When Y₄C₂F [Imma] is calculated with HSE06, the net magnetization is 0.00 μ_B/atom.